Calculated properties

Na5CuI4 (I4/mmm) by r2SCAN+rVV10 → enthalpy of formation -1.00 eV per atom
kusachiite (Bi2CuO4) by r2SCAN → density ρ 8.58 g/cm3, ΔE vs. competing phases -25 meV atom⁻¹, cohesive energy (E_coh) 3.97 eV per atom; vs experimental value: density = 8.64 g/cm³ (kusachiite, X-ray density)